First-principles data

r²SCAN predicts that YAgP<sub>2</sub> in P4/nmm has an Y 4d contribution to N(E<sub>F</sub>) in states per eV per Y atom of 0.13, an Ag 4d contribution to N(E<sub>F</sub>) in states per eV per Ag atom of 0.050 and a P 3p contribution to N(E<sub>F</sub>) in states per eV per P atom of 0.29.

r²SCAN gives SrAgZn<sub>2</sub> in Pmn2<sub>1</sub> a Sr 4d contribution to N(E<sub>F</sub>) in states per eV per Sr atom of 0.69, an Ag 4d contribution to N(E<sub>F</sub>) in states per eV per Ag atom of 0.039 and a Zn 3d contribution to N(E<sub>F</sub>) in states per eV per Zn atom of 0.006.

r²SCAN gives Y<sub>4</sub>Ru<sub>2</sub>Zn in R-3m an Y 4d contribution to N(E<sub>F</sub>) in states per eV per Y atom of 0.63, a Ru 4d contribution to N(E<sub>F</sub>) in states per eV per Ru atom of 0.37 and a Zn 3d contribution to N(E<sub>F</sub>) in states per eV per Zn atom of 0.007.

r²SCAN gives Nb<sub>4</sub>MoRh in P2/m a Nb 4d contribution to N(E<sub>F</sub>) in states per eV per Nb atom of 0.70, a Mo 4d contribution to N(E<sub>F</sub>) in states per eV per Mo atom of 0.72 and a Rh 4d contribution to N(E<sub>F</sub>) in states per eV per Rh atom of 0.64.

r²SCAN predicts that Sc<sub>4</sub>GeAs<sub>2</sub>Se in P2/m has a Sc 3d contribution to N(E<sub>F</sub>) in states per eV per Sc atom of 0.19, a Ge 4s contribution to N(E<sub>F</sub>) in states per eV per Ge atom of 0.001, a Ge 4p contribution to N(E<sub>F</sub>) in states per eV per Ge atom of 0.23, an As 4s contribution to N(E<sub>F</sub>) in states per eV per As atom of 0.001, an As 4p contribution to N(E<sub>F</sub>) in states per eV per As atom of 0.075 and a Se 4p contribution to N(E<sub>F</sub>) in states per eV per Se atom of 0.030.

r²SCAN gives Mn<sub>2</sub>Au<sub>5</sub> in C2/m a Mn 3d contribution to N(E<sub>F</sub>) in states per eV per Mn atom of 0.24 and an Au 5d contribution to N(E<sub>F</sub>) in states per eV per Au atom of 0.047.

r²SCAN gives Y<sub>2</sub>Pd<sub>3</sub>AuGa<sub>4</sub> in P-4m2 an Y 4d contribution to N(E<sub>F</sub>) in states per eV per Y atom of 0.91, a Pd 4d contribution to N(E<sub>F</sub>) in states per eV per Pd atom of 0.25, an Au 5d contribution to N(E<sub>F</sub>) in states per eV per Au atom of 0.15, a Ga 4s contribution to N(E<sub>F</sub>) in states per eV per Ga atom of 0.048 and a Ga 4p contribution to N(E<sub>F</sub>) in states per eV per Ga atom of 0.53.

r²SCAN gives LiPa2O5 in C2/c a Pa 6d contribution to N(E<sub>F</sub>) in states per eV per Pa atom of 0.020, a Pa 5f contribution to N(E<sub>F</sub>) in states per eV per Pa atom of 0.98 and an O 2p contribution to N(E<sub>F</sub>) in states per eV per O atom of 0.012.